methylated amorphous SiO2 (a model of SiOCH), with 2.8 Si-CH3 and 1.4 OH per nm², reaction Mo(CO)6 → Mo(CO)5* + CO, 1.45 nm² cell, gas at 10 Pa by transition-state theory on HSE06-D3(BJ)//r²SCAN+rVV10 (remark: r2SCAN+rVV10 missed its lab check on sticking probabilities; one patch of a glass that a learned potential made; the slab may have a lower form) -> kB T² d ln k/dT for the reaction from the adsorbed state at 250 °C 1.33 eV, log10(k/s⁻¹) from the adsorbed state at 250 °C 0.8, log kb (base 10, backward reaction, s⁻¹) at 250 °C 10.1, log10 of the reactive uptake coefficient at 250 °C -10.4